Crystal  System  Functional  Bond length from Ru to the ligand's amine N [Å]  Bond length from Ru to hydroxide [Å]  Shortest bond length from Ru to water [Å]  Longest bond length from Ru to water [Å]
[Ru(C2H8N2)(OH)(H2O)3]⁺ cation in water  octahedral, singlet, ligand bound by 2 amine N; ligand, in any protonation state: ethylenediamine  B3LYP-D4/C-PCM with no outer waters  2.099  2.079  2.210  2.221